Computed values

We ran HSE06 on r2SCAN geometries on an O atom (bonded to 2 In and 1 Ga at 2.07 to 2.28 Å) in amorphous InGaZnO_x (In/Ga/Zn molar ratio 10/1/1) (quenched sample no. 7, free of defects) (remark: such values missed their lab check; a learned potential made the glass) and found that its ¹⁷O C_Q is -4.35 MHz. When an O atom (bonded to 2 In and 2 Zn; to 2 In and 1 Zn without the defect; 3.25 Å from the defect) at an O vacancy with one H 3.6 Å away (charge -1; as H on metal; the missing O was bonded to 2 In and 1 Zn; the metals nearest to the vacant site are In at 1.6 Å, In at 2.1 Å, In at 2.2 Å, Zn at 2.6 Å and Zn at 3.1 Å) in amorphous InGaZnO_x (In/Ga/Zn molar ratio 3/1/1) is calculated with HSE06 on r2SCAN geometries (remark: such values missed their lab check; a learned potential made the glass; it may ionize in a larger cell; metals trap two of the electrons, and in HSE06 such forms are almost never as stable as charge +1), the ¹⁷O C_Q is 2.23 MHz.